{"formula": "SrMg6Zn2", "sg": "No. 123", "xc": "r2SCAN", "bandwidth of hyperbolic dispersion [eV]": 0.00, "interband ε2 averaged over 800–2500 nm": 40}
{"formula": "LaY3Te4", "sg": "No. 65", "xc": "r²SCAN+rVV10", "bandwidth of hyperbolic dispersion [eV]": 0.00, "interband ε2 averaged over 800–2500 nm": 2.8}
{"formula": "In3Te", "sg": "No. 166", "xc": "r²SCAN+rVV10", "bandwidth of hyperbolic dispersion [eV]": 0.00, "interband ε2 averaged over 800–2500 nm": 39}
{"formula": "Y6AsP3Se2", "sg": "No. 12", "xc": "r2SCAN", "bandwidth of hyperbolic dispersion [eV]": 0.00, "interband ε2 averaged over 800–2500 nm": 1.3}